Computed values

HSE06 hybrid DFT predicts that the Ta_{Hf}–O_{i} center in ordered Hf0.5Zr0.5O2 (space group Pc, no. 7) (polar orthorhombic phase, Hf and Zr in alternate (001) planes, charge -2, spin 1/2, about C1 symmetry, nucleus: Zr with 7 O at 2.03 to 2.30 Å, 3.42 Å from the atom with the most spin) (remark: not checked against measurements) has a quadrupole interaction constant eQV_zz/h for zirconium-91 of 33.3 MHz and an asymmetry parameter η of 0.89. PBEsol on HSE06 geometries gives the N_{O}–Nb_{Zr} center in monoclinic zirconia (space group P2_1/c, no. 14) (charge -1, spin 1/2, on the O site with 4 Zr at a mean 2.21 Å, about C1 symmetry, nucleus: Zr with 6 O at 2.07 to 2.31 Å and 1 N at 2.19 Å, 3.34 Å from the atom with the most spin) (remark: not checked against measurements) a quadrupole interaction constant eQV_zz/h for zirconium-91 of 30.7 MHz.